Calculated properties

Crystal	Theory	Remark	log10 of the hopping rate in 1/s over the barrier through the sheet, from the landing position at 25 °C	log10 A in s⁻¹, penetration from the landing site, 25 °C	log10 of the hopping rate in 1/s over the barrier through the sheet, from the landing position at 400 °C	log10 A in s⁻¹, penetration from the landing site, 400 °C
single silicon atom on a suspended graphene membrane with one six-membered ring removed and the 6 pore-rim atoms replaced by oxygen	transition-state theory on r2SCAN+rVV10	not checked against measurements; bonds of the sheet break open; assumes that the spin changes freely; rough, by a factor of ten or more; no tunnelling	-32.6	13.2	-7.1	13.2